Computed values

According to DFT-r2SCAN, Cd substituting for Ga (16-fold site) in Y7Ga3N2 [P2/m] (1 in 6) has a DOS within ~0.4 eV of E_F of 0.473 states/eV per atom.